compound, case, theory, remark, ionization energy [eV]
InSbSeTe2, isolated sheet, optB86b-vdW, doubtful, 5.07
BiSbSTe2, sheet, revPBE, -, 5.18
PtS2, sheet, LAK, -, 6.77
S3SeW2, isolated sheet, GGA-PBEsol, doubtful, 5.77